DFT results

Calculations on the recoil ejection of Si(OH) from the surface of Si(111), with one OH on each top Si atom (1.15 nm² cell, 0 K, one simulation of a 7.871 eV kick along the outward normal to the whole Si(OH) unit, which is anchored by 3 Si-Si bonds and whose Si sits 2.15 Å below the top atom) with r2SCAN molecular dynamics yield a restoring force on Si(OH) at 8.8 fs of 3.36 eV/Å, a restoring force on Si(OH) at 19.3 fs of 4.67 eV/Å, a restoring force on Si(OH) at 31.3 fs of 2.98 eV/Å, a restoring force on Si(OH) at 47.8 fs of 0.92 eV/Å, a restoring force on Si(OH) at 67.3 fs of 0.92 eV/Å and a restoring force on Si(OH) at 88.3 fs of 0.49 eV/Å.